Simulation summary

With rev-vdW-DF2, we obtain for COOH adsorbed on Mo(110) already carrying 3.6 PF3 adsorbates per square nanometre (periodic surface cell of 1.12 square nanometres) a shortest O–Mo bond length between adsorbate and surface of 2.17 Å, a shortest C–Mo bond length between adsorbate and surface of 2.12 Å, a longest oxygen-carbon bond length in the adsorbate of 1.34 Å and an adsorbate O–H bond length of 0.98 Å.